PBE+D3 predicts that In4Se3S [P3m1] (remark: doubtful: it includes the strain energy of another functional's geometry) has a formation energy of -0.56 eV/atom.

PBEsol predicts that NbMo3Si3Ge [Pm] has a formation energy of -0.30 eV/atom.

LDA gives KYCuO3 [Imm2, no. 44] (remark: doubtful: it includes the strain energy of another functional's geometry) a formation energy of -2.23 eV/atom.

rev-vdW-DF2 predicts that GeSb2S4 [R3m, no. 160] (remark: doubtful: the reference from which the result counts may be unsound) has a formation energy of -0.33 eV/atom.